{"compound": "PbGeSi", "space_group": "P-3m1", "system": "same cell size and shape as SnGeSi", "method": "DFT (PBEsol)", "density of states within about 0.2 eV of the Fermi level [states/eV per atom]": 0.392}
{"compound": "FeMnPt4Ni4", "space_group": "P4mm", "method": "r2SCAN+rVV10", "remark": "not the ground state", "density of states within about 0.2 eV of the Fermi level [states/eV per atom]": 0.769, "spin polarisation near the Fermi level [%]": -55.78, "largest spin moment on one atom [μB]": 4.065}
{"compound": "CaPdP", "space_group": "P6_3/mmc", "method": "DFT (PBEsol)", "density of states within about 0.2 eV of the Fermi level [states/eV per atom]": 0.601, "shear modulus (Hill average) [GPa]": 38.90, "Young's modulus (Hill average) [GPa]": 101.8, "elastic constant C11 [GPa]": 190.7, "elastic constant C12 [GPa]": 109.9, "elastic constant C13 [GPa]": 43.84}
{"compound": "Fe2Pt2PdNi", "space_group": "P4mm", "method": "r2SCAN meta-GGA", "density of states within about 0.2 eV of the Fermi level [states/eV per atom]": 0.867, "spin polarisation near the Fermi level [%]": -65.64, "largest spin moment on one atom [μB]": 3.170}
{"compound": "YbBi2O4I", "space_group": "P4/mmm", "method": "HSE06 hybrid DFT", "density of states within about 0.2 eV of the Fermi level [states/eV per atom]": 0.295}
{"compound": "NbPt3", "space_group": "Pmmn", "system": "(100) in-plane biaxial strain of -0.5%", "method": "DFT (PBEsol)", "density of states within about 0.2 eV of the Fermi level [states/eV per atom]": 0.602, "energy relative to the unstrained cell [meV/atom]": 1.311, "mean in-plane stress, positive in tension [GPa]": -2.596}
{"compound": "CaSc2Zn6", "space_group": "P6/mmm", "method": "LDA+SOC", "density of states within about 0.2 eV of the Fermi level [states/eV per atom]": 0.631}
{"compound": "MgCd3Te4", "space_group": "Pm-3m", "method": "DFT-LDA", "density of states within about 0.2 eV of the Fermi level [states/eV per atom]": 0.467}
{"compound": "Ni2CoPb", "space_group": "F-43m", "system": "same cell size and shape as Ni2CoSn", "method": "DFT (PBEsol)", "remark": "doubtful", "density of states within about 0.2 eV of the Fermi level [states/eV per atom]": 1.167, "largest spin moment on one atom [μB]": 0.000}
{"compound": "Pd5PbSb", "space_group": "P4/mmm", "method": "DFT (PBEsol)", "density of states within about 0.2 eV of the Fermi level [states/eV per atom]": 0.425}
{"compound": "CdI2-type vanadium(IV) telluride", "system": "(0001) in-plane biaxial strain of -1.5%", "method": "r2SCAN+rVV10", "density of states within about 0.2 eV of the Fermi level [states/eV per atom]": 0.676, "mean Fermi velocity [10⁵ m/s]": 2.297, "spin polarisation near the Fermi level [%]": 74.78, "largest spin moment on one atom [μB]": 1.599}
{"compound": "ScIr2Ga4", "space_group": "R-3m", "method": "DFT (PBEsol)", "density of states within about 0.2 eV of the Fermi level [states/eV per atom]": 0.458, "shear modulus (Hill average) [GPa]": 42.81, "Young's modulus (Hill average) [GPa]": 117.5, "elastic constant C11 [GPa]": 242.3, "elastic constant C12 [GPa]": 149.9, "elastic constant C13 [GPa]": 90.03}
{"compound": "Sc2RuAu", "space_group": "Fm-3m", "system": "same cell size and shape as Sc2RuPd", "method": "DFT-LDA", "density of states within about 0.2 eV of the Fermi level [states/eV per atom]": 0.563, "mean Fermi velocity [10⁵ m/s]": 5.792}
{"compound": "Sc4Co", "space_group": "I4/m", "method": "DFT-LDA", "density of states within about 0.2 eV of the Fermi level [states/eV per atom]": 1.265}
{"compound": "PtAgCuAl", "space_group": "Pmmm", "method": "rev-vdW-DF2", "density of states within about 0.2 eV of the Fermi level [states/eV per atom]": 0.376, "mean Fermi velocity [10⁵ m/s]": 7.058}
{"compound": "CdMgSTe", "space_group": "I-4m2", "method": "DFT (PBEsol)", "density of states within about 0.2 eV of the Fermi level [states/eV per atom]": 0.115}